{"compound": "orthorhombic GaAlPSb", "space_group": "Pmc21, #26", "method": "DFT (PBEsol)", "remark": "doubtful: the gap is so narrow that the bands may be inverted", "hole mass (harmonic mean over directions) [m_e]": 0.186}
{"compound": "trigonal LaHfNbO6", "space_group": "P-31c, #163", "method": "r2SCAN+D3(BJ)-ATM", "hole mass (harmonic mean over directions) [m_e]": 1.880}
{"compound": "orthorhombic AuNCO", "space_group": "Cmcm, #63", "method": "HSE06+D3(BJ)", "remark": "doubtful", "hole mass (harmonic mean over directions) [m_e]": 0.666}
{"compound": "orthorhombic Cs2PdPt2Se4", "space_group": "Fmmm, #69", "method": "v2-sregTM", "hole mass (harmonic mean over directions) [m_e]": 1.036}
{"compound": "monoclinic Pb4S3Se", "space_group": "C2/m, #12", "method": "HLE17", "remark": "doubtful", "hole mass (harmonic mean over directions) [m_e]": 0.200}
{"compound": "NaInS2", "space_group": "R3m", "method": "DFT (PBEsol)", "hole mass (harmonic mean over directions) [m_e]": 0.728, "shear modulus (Hill average) [GPa]": 22.97, "Young's modulus (Hill average) [GPa]": 59.88, "elastic constant C11 [GPa]": 102.4, "elastic constant C12 [GPa]": 38.43}
{"compound": "cubic MgTiAuLi", "space_group": "F-43m, #216", "method": "DFT-LDA", "hole mass (harmonic mean over directions) [m_e]": 1.686}
{"compound": "rhombohedral SrCaBi2O6", "space_group": "R3, #146", "method": "r2SCAN+D3(BJ)-ATM", "hole mass (harmonic mean over directions) [m_e]": 2.451, "highest zone-centre vibration of the computed cell [cm⁻¹]": 619.7, "energy of mixing from CaBiO3 and SrBiO3 in the R3 structure [meV/atom]": -21.95}
{"compound": "hexagonal MgHgO2", "space_group": "P63/mmc, #194", "method": "r2SCAN meta-GGA", "hole mass (harmonic mean over directions) [m_e]": 1.403}
{"compound": "orthorhombic Cs2Li2ZrSe4", "space_group": "C222, #21", "method": "r2SCAN meta-GGA", "hole mass (harmonic mean over directions) [m_e]": 1.112}
{"compound": "orthorhombic CsKPdCl4", "space_group": "Pmmm, #47", "method": "WC", "remark": "doubtful", "hole mass (harmonic mean over directions) [m_e]": 4.259}
{"compound": "GaAlB2As4", "space_group": "Amm2", "method": "TASK", "hole mass (harmonic mean over directions) [m_e]": 0.201}
{"compound": "Sb2S2Se", "space_group": "R-3m", "method": "r2SCAN+D3(BJ)", "remark": "doubtful", "hole mass (harmonic mean over directions) [m_e]": 0.840}
{"compound": "rhombohedral MnPtH6", "space_group": "R-3, #148", "method": "r2SCAN meta-GGA", "hole mass (harmonic mean over directions) [m_e]": 0.421, "highest zone-centre vibration of the computed cell [cm⁻¹]": 2153, "largest spin moment on one atom [μB]": 3.999}
{"compound": "trigonal Ge3Ga3Sb3SeS2", "space_group": "P31m, #157", "method": "rVV10", "remark": "doubtful: the gap is so narrow that the bands may be inverted", "hole mass (harmonic mean over directions) [m_e]": 0.232}
{"compound": "monoclinic AgMnAlTe3", "space_group": "Cm, #8", "method": "PBEsol+SOC", "remark": "not the ground state; doubtful: the gap is so narrow that the bands may be inverted", "hole mass (harmonic mean over directions) [m_e]": 0.192}
{"compound": "CaZrP2O8", "space_group": "C2/m", "method": "DFT (PBEsol)", "remark": "doubtful", "hole mass (harmonic mean over directions) [m_e]": 3.419}
{"compound": "monoclinic Ga2Si2O7", "space_group": "C2/m, #12", "method": "TASK", "hole mass (harmonic mean over directions) [m_e]": 1.785}
{"compound": "triclinic Sb2OSeS", "space_group": "P1, #1", "method": "DFT-LDA", "hole mass (harmonic mean over directions) [m_e]": 0.247, "shear modulus (Hill average) [GPa]": 16.06, "Young's modulus (Hill average) [GPa]": 41.58, "Poisson's ratio (Hill average)": 0.295, "longitudinal speed of sound in a polycrystal [km/s]": 3.125, "transverse speed of sound in a polycrystal [km/s]": 1.686}
{"compound": "monoclinic calcium disulfide", "space_group": "C2/c, #15", "method": "DFT (PBEsol)", "hole mass (harmonic mean over directions) [m_e]": 0.976, "shear modulus (Hill average) [GPa]": 25.50, "Young's modulus (Hill average) [GPa]": 65.81, "Poisson's ratio (Hill average)": 0.290, "longitudinal speed of sound in a polycrystal [km/s]": 5.654}
{"compound": "tetragonal CuScCl4", "space_group": "I-4, #82", "method": "vdW-DF3-opt2", "remark": "doubtful", "hole mass (harmonic mean over directions) [m_e]": 4.933}
{"compound": "hexagonal SrCaNBr", "space_group": "P63mc, #186", "method": "DFT (PBEsol)", "remark": "doubtful", "hole mass (harmonic mean over directions) [m_e]": 2.687}
{"compound": "tetragonal Li2BeSnTe4", "space_group": "I-4, #82", "method": "DFT (PBEsol)", "hole mass (harmonic mean over directions) [m_e]": 0.421, "shear modulus (Hill average) [GPa]": 12.74, "Young's modulus (Hill average) [GPa]": 33.44, "elastic constant C11 [GPa]": 40.81, "elastic constant C12 [GPa]": 20.24}
{"compound": "tetragonal Al2Se5", "space_group": "I4/m, #87", "method": "r2SCAN meta-GGA", "remark": "doubtful", "hole mass (harmonic mean over directions) [m_e]": 0.843}
{"compound": "orthorhombic Ag2Bi2SeSF4", "space_group": "Amm2, #38", "method": "DFT-LDA", "remark": "doubtful: it relaxed to a cell whose proportions differ from the given one's by over 8%", "hole mass (harmonic mean over directions) [m_e]": 1.412}
{"compound": "hexagonal RbCsSc2Te4", "space_group": "P-6m2, #187", "method": "mTASK", "hole mass (harmonic mean over directions) [m_e]": 0.427}
{"compound": "orthorhombic Li4CuNBr2", "space_group": "Immm, #71", "method": "r2SCAN meta-GGA", "remark": "doubtful", "hole mass (harmonic mean over directions) [m_e]": 1.092}
{"compound": "hexagonal Li2Ba2BiAs", "space_group": "P-6m2, #187", "method": "PBEsol+D3(BJ)", "hole mass (harmonic mean over directions) [m_e]": 0.183}
{"compound": "In2Te5(I)", "space_group": "Cc", "method": "r2SCAN+D3(BJ)", "remark": "doubtful", "hole mass (harmonic mean over directions) [m_e]": 0.388}
{"compound": "orthorhombic LuSbO4", "space_group": "Cmmm, #65", "method": "DFT (PBEsol)", "remark": "doubtful", "hole mass (harmonic mean over directions) [m_e]": 1.158}
{"compound": "tetragonal Mg2CdZnO4", "space_group": "P-4m2, #115", "method": "r2SCAN meta-GGA", "hole mass (harmonic mean over directions) [m_e]": 0.864}
{"compound": "monoclinic Cu2CdSiSe2Te2", "space_group": "C2, #5", "method": "r2SCAN meta-GGA", "hole mass (harmonic mean over directions) [m_e]": 0.227}